Formula & Symmetry & Method & Calculated minimum direct band gap (G0W0+SOC) [eV] & Calculated E$_{g}$,dir − E$_{g}$ (G0W0+SOC) [eV] \\
\hline
orthorhombic Bi$_{2}$MgO$_{5}$ & Pbca, #61 & G₀W₀@r²SCAN (with r²SCAN's spin-orbit coupling added) & 2.05 & 0.04 \\